crystal; symmetry; system; method; remark; result
Ag2Al (010); P21/m; 6.0 Å film; PBEsol; -; work function 4.21 eV
AgBrH3N (010); P21/m; 8.9 Å film; vdW-DF2; -; ionization energy 5.66 eV
NiAs-type AlP; P63/mmc; Ge substituting for Al, 1 in 36; r2SCAN; -; substitution energy 1.61 eV
HfNb2Mo8; C2/m; (001) surface, 6.9 Å film; HSE06; -; theoretical band gap 0.00 eV
Hf3TiTa4Si4; Amm2; -; SG4; -; volume 17.2 Å³ per atom
CoGa2Zr6; P-62m; Ta substitutional on Zr (14-fold site), 5.56% Ta; HSEsol; -; density of states within about 0.4 eV of the Fermi level 0.773 states/eV per atom
Y3MnAl3Si2; P-62m; Sc substituting for Y, 1 in 9; LDA; not the ground state; "density of states within about 0.4 eV of the Fermi level 0.541 states/eV per atom; spin polarisation near the Fermi level -45.60 %; net spin moment of the cell 4.918 μB; largest spin moment on one atom 2.052 μB"
Au3CoCu4Ru; Imm2; -; HSE06; doubtful: it includes the strain energy of another functional's geometry; formation energy 0.09 eV per atom
Mg2VBr6; C2/m; sheet, 2 layers; r²SCAN+D3(BJ); -; electron affinity 2.99 eV
Nb4AlC2As; P-6m2; -; r²SCAN+D3(BJ); -; formation energy -0.69 eV per atom
Al2CoNi2Pt; P4mm; Cu substitutional on Co, 1 in 4; MACE-MPA-0 (machine-learned potential); -; substitution energy 0.13 eV
D019 Co3W; -; Zn substitutional on W, 25% Zn; TM; -; "density of states within about 0.4 eV of the Fermi level 0.973 states/eV per atom; spin polarisation near the Fermi level -32.55 %; net spin moment of the cell 7.674 μB; largest spin moment on one atom 0.930 μB"